Computed values

r2SCAN run on (11-1)-oriented MgMn2N2 surface (C2/m, No. 12) finished: surface energy γ = 1.69 J/m2
r²SCAN+U run on (20-3)-oriented Cu2NiCl6 surface (C2/m, No. 12) finished: surface energy γ = 0.11 J/m2